compound & symmetry & system & method & result \\
\hline
NbS2Se2W & P-6m2 & As substituting for Se, with 25% arsenic & PBE+D3(BJ) & lattice constant a 3.212 Å; lattice constant c 12.72 Å; mean distance from the doped site to its 3 nearest neighbours 2.779 Å; change in volume per atom -1.113 % \\
Al4HfZrC5 & Cm & Ga substituting for Al (site 1 of 4), 1 in 12 & PBE & lattice constant a 5.790 Å; lattice constant b 3.343 Å; lattice constant c 13.88 Å; mean distance from the doped site to its 4 nearest neighbours 2.059 Å; change in volume per atom 0.416 % \\
As2CdRbY & Cmc21 & - & PBEsol & lattice constant a 4.130 Å; lattice constant b 14.96 Å; lattice constant c 8.610 Å; density 5.454 g/cm³; mean distance to the nearest neighbour 2.880 Å; shortest distance between two atoms 2.752 Å \\
ZnAl2O4 & I41/amd & - & PBEsol & lattice constant a 5.726 Å; lattice constant c 8.097 Å \\